First-principles data

WC gives a neutral Zn-on-Te antisite in Cu2ZnGeS2Te2 (space group Fmm2) (32-atom cell) an electronic density of states near the Fermi level (within about 0.4 eV) of 0.168 states/eV per atom.

PBEsol+SOC gives Bi2Ge3O9 (space group P63/m) a calculated widest gap in the density of states around EF of 2.994 eV and a calculated occupied-unoccupied gap of 2.994 eV.

DFT-HSE06 gives a (110)-oriented surface of YScPt2 (space group Fm-3m) (9.5 Å thick layer) a calculated band-gap energy of 0.00 eV.

DFT (LDA) gives C substituting for B in CaPt3B (space group P-6m2) (1 in 6) (remark: doubtful: it includes the strain energy of another functional's geometry) a ΔE_sub of 2.89 eV.

DFT (LDA) gives Ag4Hg2Sn2S5ClSe2 (space group P1) (middle pair) (remark: doubtful: it includes the strain energy of another functional's geometry) an E_int of the pair (< 0 for attraction) of -0.662 eV.

rSCAN predicts that neutral interstitial N in La4B2N5 (space group C2/m) (33-atom supercell) has an electronic density of states near the Fermi level (within about 0.4 eV) of 0.112 states/eV per atom.

HISS gives a (11-20)-cut slab of BaMoF6 (thickness ≈ 11 Å, indices referred to the ordered cell, Cl substituted for the outermost F) a total magnetic moment per atom of 0.25 μ_B/atom.

DFT-HSE06 predicts that a (10-10)-oriented surface of Cs2LaAgI6 (space group P-3m1) (14.5 Å thick layer) has a calculated direct gap Eg,dir of 3.612 eV.

DFT-PBEsol predicts that TaMo2B2 (space group P4/mbm) has a V/N of 11.6 A^3/atom.

optB88-vdW gives a neutral Ir vacancy in Y2IrNi (space group Fm-3m) (32-atom cell, from the pure elements) (remark: doubtful: it includes the strain energy of another functional's geometry) a ΔEf of 2.16 eV.

DFT (LDA) predicts that a sheet of SiSTe (space group P21/c) (1 layer) (remark: doubtful: it includes the strain energy of another functional's geometry) has a ΔHf of -0.29 eV/atom.

PET-OMAD-S (machine-learned potential) predicts that a neutral Al monovacancy in NbPd9Al2 (space group P4/mmm) (48-atom supercell, referenced to the pure elements) has a ΔEf of 3.66 eV.